With MACE-MPA-0+D3(BJ) (machine-learned potential), we obtain for Cd2SiTe4 (I-42m) a formation energy of -0.2 eV/atom. With evGW0@r²SCAN, we obtain for monoclinic gallium orthovanadate (C2/m) (on the lattice of AlVO4) a theoretical band gap E$_g$ of 4.5 eV. Calculations on orthorhombic In$_3$P$_2$As (Pmn2$_1$) with GFN1-xTB (tight binding) (remark: without LO-TO splitting) yield a top zone-centre optical mode of 348 1/cm. Calculations on orthorhombic MgGeZn$_2$S$_2$O$_2$ (Pmm2) with MACE-MPA-0 (machine-learned potential) yield a largest normal-mode wavenumber at the simulation cell's Brillouin-zone center of 502.8 1/cm. With PBEsol, we obtain for tetragonal Ca$_5$Se$_4$Te (I4/m) a static k value of 13. With HISS, we obtain for tetragonal potassium gallium disulfide (I4/mcm) (remark: without LO-TO splitting) a top zone-centre optical mode of 402 1/cm. With LDA, we obtain for CaLa2SnO6 (R3) a V/N of 14 Å³ per atom. With PET-MAD-S 1.6 (machine-learned potential), we obtain for orthorhombic intermetallic La$_2$ZnCd (Pmm2) a G$_H$ of 11.92 GPa, an E$_{VRH}$ of 32.07 GPa, a Poisson's ratio (Hill) of 0.345, a polycrystalline longitudinal elastic wave velocity v$_l$ of 2.724 km s⁻¹, a S-wave velocity of the polycrystalline material of 1.324 km s⁻¹ and a Debye temperature derived from elastic moduli of 146.2 K. With r²SCAN+D3(BJ)-ATM, we obtain for TlInCl2F4 (C2/m) (remark: doubtful) a hole effective mass m$_h$* harmonically averaged over directions of 1.353 mₑ. With MACE-MPA-0 (machine-learned potential), we obtain for tetragonal intermetallic VRuCu$_2$ (P4/mmm) (remark: without LO-TO splitting) a top zone-centre optical mode of 238 1/cm. Calculations on orthorhombic magnesium orthostannate (Cmc2$_1$) (at 5 GPa) with RS-DDH yield a theoretical band gap E$_g$ of 5.6 eV. With MACE-MPA-0+D3(BJ) (machine-learned potential), we obtain for trigonal Mg$_2$Al$_2$S$_3$Te$_2$ (P$\bar{3}$m1) (remark: without LO-TO splitting) a top zone-centre optical mode of 546 1/cm.